Simulation summary

amorphous InGaZnO4, O atom (bonded to 1 In, 1 Ga and 1 Zn; 2.55 Å from the defect) at interstitial H (charge -1; as H on metal; nearest metals Zn at 1.6 Å, Ga at 1.9 Å, Zn at 2.7 Å, Zn at 3.0 Å and Zn at 3.6 Å) / LAK on r2SCAN geometries (remark: such values missed their lab check; a learned potential made the glass; usually not the lowest form at this charge) / ¹⁷O quadrupole coupling constant (C_Q) 4.12 MHz